DFT results

| crystal | space group | functional | E_g^dir (evGW₀) [eV] |
|---|---|---|---|
| LiMgAlO3 | C2/m | evGW0 from r2SCAN | 9.69 |
| Li2SrO2 | P-3m1 | evGW0 from r2SCAN | 7.20 |
| KNaSc2O4 | R-3m | evGW0 from r2SCAN | 7.39 |
| Mg3O2(OH)2 | R-3m | evGW0 from r2SCAN | 8.04 |